Simulation summary

Si interstitial near the SiO2/Si3N4 interface, 1.8 Å into the amorphous SiO2 from interface 1, bonded to 1 N + 2 O + 1 Si at charge +2, bonded to 2 O + 2 Si at charge 0; TASK (remark: one site in one model; a metastable level in HSE06; includes a wider rearrangement of the stack; the defect moves or rebonds away from this site; the same calculation in HSE06 missed its lab check); defect level (+1/0) above E_V of a-Si3N4 0.40 eV
vacant N site near the boundary between non-crystalline Al2O3 and non-crystalline Si3N4, 3-coordinated site (all Si) in amorphous Si3N4, 3.1 Å away from interface 2; r²SCAN (remark: one site in one model; a metastable level in HSE06; the same calculation in HSE06 missed its lab check); defect level (0/-1) above E_V of a-Si3N4 1.78 eV